DFT results

optB86b-vdW gives a 3-layer WS2 slab in the AbA-CaC-AcA stacking configuration (sites lettered from the bottom, anions in capitals) (remark: not checked against measurements; this method probably binds layers somewhat too strongly) an areal binding energy per interlayer interface of 25.14 meV/Å^2.